1. Co₂(SeO₃)Cl₂ (P2₁/m): r2SCAN+U+rVV10 V/N 15.8 Å3/atom